Within r²SCAN, Zn7Se4S2Te in Cm, #8 is found to have a hole mass (harmonic mean over directions) of 0.372 m_e, a highest zone-centre vibration of the computed cell of 320.9 cm⁻¹ and an energy of mixing from Zn7Se6Te and Zn7S6Te in the Imm2 structure of 3.399 meV/atom.